Simulation summary

With PBEsol's harmonic phonons, we obtain for tetragonal BiOI a zero-point shift of the gap at a fixed lattice of -124 meV and a shift of the gap at 300 K at a fixed lattice of -225 meV.